We ran HSE on a (110)-oriented surface of MnCo5Ga4 in P4/mmm (4.0 Å film) and found that its net spin moment is 1.3 μB per atom.
We ran GAM on Hf4CoZn in P4/mmm and found that its net spin moment is 0.1 μB per atom.
When a (110)-oriented surface of Ti5RhCo4 in P4/mmm (8.3 Å film) is calculated with r²SCAN (remark: doubtful), the net spin moment is 0.2 μB per atom.
When Ba3EuTi4O10 in I4/mmm is calculated with r²SCAN, the net spin moment is 0.4 μB per atom.